Computed values

Crystal & System & Functional & Remark & Quadrupole coupling C_Q of ¹⁷O [MHz] \\
\hline
amorphous phase of InGaZnO$_4$ (270 K/ps quench) & O atom (bonded to 1 In, 2 Ga and 1 Zn; to 1 In and 2 Ga without the defect; 3.03 Å from the defect) at an O vacancy (charge 0; the missing O was bonded to 1 In and 2 Ga; nearest metals Ga at 1.4 Å, Ga at 1.5 Å, In at 2.3 Å, In at 3.3 Å and In at 3.7 Å) & HSE06 on r2SCAN geometries & such values missed their lab check; a learned potential made the glass; includes a lasting rearrangement of the glass & 3.27 \\